Simulation summary

## ZnInGa5 (P4/mmm)
r²SCAN results
ħω_p: 8.87 eV
rms Fermi velocity ⟨v_F²⟩^(1/2): 13.0 ×10⁵ m/s
ρ0λ product: 8.47 ×10⁻¹⁶ Ω m²
ωp,min: 8.17 eV
maximum plasma frequency: 9.21 eV
ρλ along the most favorable axis: 8.00 ×10⁻¹⁶ Ω m²